{"formula": "hexagonal Ca2MgIr3 intermetallic", "sg": "P63/mmc", "case": "Mössbauer hyperfine parameters of 193Ir", "xc": "r2SCAN meta-GGA", "Ir isomer shift δ (vs. Ir metal) [mm/s]": 1.17}
{"formula": "orthorhombic IrBi2 intermetallic", "sg": "Pnnm", "case": "Mössbauer hyperfine parameters of 193Ir", "xc": "r²SCAN+rVV10", "Ir isomer shift δ (vs. Ir metal) [mm/s]": -0.44}
{"formula": "orthorhombic TaFeNiIr intermetallic", "sg": "Pmmm", "case": "Mössbauer hyperfine parameters of 193Ir", "xc": "r2SCAN meta-GGA", "Ir isomer shift δ (vs. Ir metal) [mm/s]": 1.24}
{"formula": "triclinic copper cobalt iridium oxide (CuCoIrO6)", "sg": "P-1", "case": "Mössbauer hyperfine parameters of 193Ir", "xc": "r2SCAN meta-GGA", "Ir isomer shift δ (vs. Ir metal) [mm/s]": 0.94}
{"formula": "hexagonal magnesium ruthenium iridium germanide (Mg4RuIrGe2)", "sg": "P-6m2", "case": "Mössbauer hyperfine parameters of 193Ir", "xc": "r2SCAN meta-GGA", "Ir isomer shift δ (vs. Ir metal) [mm/s]": 0.40}
{"formula": "K2Na2IrO4", "sg": "P21/c", "case": "193Ir Mössbauer spectrum", "xc": "r2SCAN meta-GGA", "Ir isomer shift δ (vs. Ir metal) [mm/s]": 1.78}
{"formula": "rhombohedral BaLaIr intermetallic", "sg": "R-3m", "case": "Mössbauer hyperfine parameters of 193Ir", "xc": "r²SCAN+rVV10", "Ir isomer shift δ (vs. Ir metal) [mm/s]": 3.45}
{"formula": "tetragonal strontium iridium palladium germanide (SrIrPdGe2)", "sg": "I-4m2", "case": "Mössbauer hyperfine parameters of 193Ir", "xc": "r2SCAN meta-GGA", "Ir isomer shift δ (vs. Ir metal) [mm/s]": -0.32}